Simulation summary

PBEsol run on Cr2Nb2CN (No. 11), neutral H interstitial defect, pure-element reservoirs, 24-atom supercell finished: ΔEf = -0.03 eV
PET-OMat-S+D3(BJ) (machine-learned potential) run on tantalum arsenide (TaAs) (No. 109), neutral Ta-on-As antisite, arsenic-rich, 36 atoms/cell finished: ΔEf = 5.42 eV
PET-MAD-S 1.6 (machine-learned potential) run on δ′-NbN (P63/mmc), neutral N vacancy, 36-atom cell, N-rich finished: ΔEf = 1.92 eV
MACE-MPA-0 (machine-learned potential) run on CoNiAl2 (P4/mmm), neutral H interstitial, 32-atom cell, from the pure elements finished: ΔEf = 0.53 eV
PBE run on Ni5CoFe2 (No. 47), neutral Ni vacancy (site 4 of 4), pure-element reservoirs, 32-atom supercell finished: ΔEf = 1.92 eV
r²SCAN run on Ti3CN2 (No. 12), neutral C vacancy, pure-element reservoirs, 30-atom supercell (remark: doubtful: it includes the strain energy of another functional's geometry) finished: ΔEf = 1.22 eV
PBE+D3(BJ) run on ordered W0.5Mo0.5S0.25Se1.75 (No. 156), neutral Mo vacancy (site 2 of 2), pure-element reservoirs, 36-atom supercell finished: ΔEf = 5.38 eV
PBE run on rock-salt magnesium sulfide, neutral S self-interstitial, magnesium-rich, 32 atoms/cell (remark: doubtful: it includes the strain energy of another functional's geometry) finished: ΔEf = 6.19 eV
SevenNet-l3i5 (machine-learned potential) run on ordered Zr0.5Ti0.5Si2 (No. 13), neutral O interstitial defect, pure-element reservoirs, 36-atom supercell finished: ΔEf = -0.74 eV
PET-OMat-S (machine-learned potential) run on Ga5In2As7 (No. 1), neutral As vacancy (site 7 of 7), pure-element reservoirs, 28-atom supercell finished: ΔEf = 2.78 eV
r²SCAN+rVV10 run on ReAg2Cl6 (R-3), neutral Re vacancy, 36-atom cell, from the pure elements (remark: doubtful: it includes the strain energy of another functional's geometry) finished: ΔEf = 3.62 eV
LDA run on Ti8N5 (No. 115), neutral C interstitial defect, titanium-rich, 26 atoms/cell (remark: doubtful: it includes the strain energy of another functional's geometry) finished: ΔEf = -2.07 eV
LDA run on α-titanium trichloride, neutral H interstitial defect, titanium-rich, 32 atoms/cell (remark: doubtful: it includes the strain energy of another functional's geometry) finished: ΔEf = 0.27 eV
MACE-MPA-0+D3(BJ) (machine-learned potential) run on ordered Mg2Ge0.5Si0.5O4 (No. 156), neutral Si-on-Mg antisite (site 1 of 2), pure-element reservoirs, 28-atom supercell finished: ΔEf = 4.68 eV
PET-OMAD-S (machine-learned potential) run on Mo2WTaSe8 (No. 25), neutral Se vacancy (site 1 of 4), pure-element reservoirs, 24-atom supercell (remark: doubtful: it includes the strain energy of another functional's geometry) finished: ΔEf = 3.11 eV
PBEsol run on Ga3AlN4 (P-43m), neutral Ga-on-Al antisite, 32-atom cell, from the pure elements finished: ΔEf = 1.75 eV
PBE run on nickel monoaluminide (NiAl) (No. 166), neutral Ni-on-Al antisite, nickel-rich, 32 atoms/cell finished: ΔEf = -0.46 eV
PBEsol run on ordered Ga0.5Al0.5P (No. 160), neutral Ga vacancy, pure-element reservoirs, 28-atom supercell finished: ΔEf = 4.63 eV
PBEsol run on Y2MgTe4 (No. 187), neutral Y vacancy, pure-element reservoirs, 28-atom supercell (remark: doubtful: it includes the strain energy of another functional's geometry) finished: ΔEf = 4.97 eV
PET-OMat-S (machine-learned potential) run on NbW2MoSe8 (Pmm2), neutral Se-on-W antisite (site 1 of 2), 24-atom cell, from the pure elements (remark: doubtful: it includes the strain energy of another functional's geometry) finished: ΔEf = 4.02 eV
PBEsol run on Al4NiRhRu2 (No. 25), neutral Al vacancy (next to 6 Al, 2 Rh and 6 Ru), pure-element reservoirs, 32-atom supercell finished: ΔEf = 4.47 eV
PBE run on 2H-copper gallium oxide (No. 194), neutral Ga vacancy, referenced to the elemental phases, 32 atoms per supercell, biaxial ε∥ = -1% in (0001) finished: ΔEf = 6.49 eV
r²SCAN run on Al3Ga3N5P (No. 156), neutral N self-interstitial, pure-element reservoirs, 36-atom supercell finished: ΔEf = -0.44 eV
PBEsol run on TiBe3 (No. 12), neutral Ti vacancy (16-fold site), beryllium-rich, 36 atoms/cell finished: ΔEf = 2.13 eV
MACE-MPA-0 (machine-learned potential) run on Co4Fe (No. 139), neutral Fe vacancy, cobalt-rich, 25 atoms/cell finished: ΔEf = 1.85 eV
LDA run on ordered Mg0.5Cd0.25Hg0.25Te (No. 6), neutral Mg vacancy (site 2 of 2), pure-element reservoirs, 32-atom supercell (remark: doubtful: it includes the strain energy of another functional's geometry) finished: ΔEf = 4.18 eV
PBEsol run on V4C3N (No. 221), neutral vanadium vacancy (next to 4 C and 2 N), pure-element reservoirs, 32-atom supercell finished: ΔEf = 3.78 eV
PBE run on TiNbRu2 (Fm-3m), neutral Nb vacancy, 32-atom cell, from the pure elements finished: ΔEf = 1.06 eV
SevenNet-l3i5 (machine-learned potential) run on Ge5C (No. 119), neutral Ge vacancy (site 1 of 3), germanium-rich, 30 atoms/cell finished: ΔEf = 0.09 eV
LDA run on willemite-II silicon nitride, neutral N self-interstitial, silicon-rich, 28 atoms/cell (remark: doubtful: it includes the strain energy of another functional's geometry) finished: ΔEf = 6.56 eV
MACE-MPA-0+D3(BJ) (machine-learned potential) run on Mo4Se7Te (P3m1), neutral Mo vacancy (site 1 of 4), 48-atom cell, from the pure elements finished: ΔEf = 2.71 eV
MS2 run on Hf4TaC5 (I4/m), neutral Ta-on-Hf antisite, 30-atom cell, from the pure elements (remark: doubtful: it includes the strain energy of another functional's geometry) finished: ΔEf = 0.83 eV